Simulation summary

Q: What does r2SCAN give for La4CoBi (C2/c)?
A: The ΔEf is -0.40 eV per atom.